Simulation summary

| Crystal | Space group | Functional | Remark | Result |
|---|---|---|---|---|
| hexagonal In₂ZnAu | P6₃/mmc | DFT (PBEsol) | without LO-TO splitting | highest zone-center phonon frequency 178 cm⁻¹ |
| orthorhombic HgCd₂S₂Te | Imm2 | PET-OMat-S (machine-learned potential) | - | shear modulus (Hill average) 14.74 GPa; Young's modulus (Hill average) 39.84 GPa; Poisson's ratio (Hill average) 0.352; longitudinal speed of sound in a polycrystal 3.335 km/s; transverse speed of sound in a polycrystal 1.595 km/s; elastic Debye temperature 172.9 K |